DFT results

CsCa(CO3)F (space group P-62m, no. 189) was studied in HSE, where its computed bandgap equals 6.38 eV.

Ni2HfSn (space group P63/mmc) was studied in r²SCAN, where its Hf quadrupolar coupling magnitude equals 1070 MHz, its highest Hf NQR frequency equals 229 MHz, its Sn-site Vzz equals 18.6 ×10²¹ V/m² and its (Vxx − Vyy)/Vzz at the Sn site equals 0.00.

Within r²SCAN+U, CuMg3O4 (space group Cmmm) is found to have an average Bader volume of Cu of 8.8 Å³, an average Bader volume of Mg of 4.5 Å³ and an average Bader volume of O of 13.2 Å³.

Tl2NiPd3Se6 (space group P-3m1, no. 164) was studied in r²SCAN shifted to the HSE06 gap + spin-orbit coupling, where its computed optical absorption onset relative to Eg equals 0.02 eV, its optical absorption edge at 10 μm⁻¹ (direct transitions only) equals 0.99 eV, its 589 nm absorption coefficient due to k-conserving transitions equals 59 per μm and its η_max of an ideal 0.5 μm thick solar cell (direct transitions only) equals 13.7 %.

Within r²SCAN, Ba2PtRhN2 (space group Pmmm, no. 47) is found to have an unscreened Drude plasma frequency ħω_p of 4.59 eV, an unscreened plasma energy (minimum over polarisation directions) of 1.55 eV, an αs (opaque sample) of 50 %, a visible transmittance T_vis at a film thickness of 10 nm of 62 % and an average interband dielectric loss factor ε″ over the 800–2500 nm band of 9.5.

Ti4Nb2C3S3 (space group C2/c, no. 15) was studied in r²SCAN (remark: metallic, and in good metals electrons carry most of the heat), where its Pugh ratio (K/G) equals 1.43, its longitudinal sound velocity equals 8.26 km/s, its S-wave velocity VS equals 4.97 km/s, its vm equals 5.50 km/s, its Debye temperature θD equals 698 K and its minimum lattice thermal conductivity κ_min equals 1.8 W m⁻¹ K⁻¹.

Within r²SCAN+rVV10, SrNb4Se8 (space group C2/m, no. 12) is found to have an electronic DOS at the Fermi energy of 0.069 per eV per atom.

Within r²SCAN, YSc2AlS6 (space group R3, no. 146) is found to have an atomic volume of 21.2 Å³ per atom.

Within r²SCAN+U, SrMn3O(PO4)3 (space group P2_1/m, no. 11) is found to have an energy separation to the next valence band of the same spin of 0.11 eV.

Within r²SCAN+rVV10, InGaBr3 (space group P21/c) is found to have an avg. Bader charge (In) of 0.76 e, an avg. Bader charge (Ga) of 0.97 e and an avg. Bader charge (Br) of -0.58 e.

Within r²SCAN+U, Na4Cu3FeO8 (space group R-3m, no. 166) is found to have an average Bader volume of Na of 7.4 Å³, an average Bader volume of Cu of 8.0 Å³, an average Bader volume of Fe of 7.6 Å³ and an average Bader volume of O of 12.7 Å³.

Within HSE, Cs2Cu2ZrSe4 (space group C222, no. 21) is found to have a computed smallest direct gap of 2.97 eV and a computed band gap with SOC of 2.60 eV.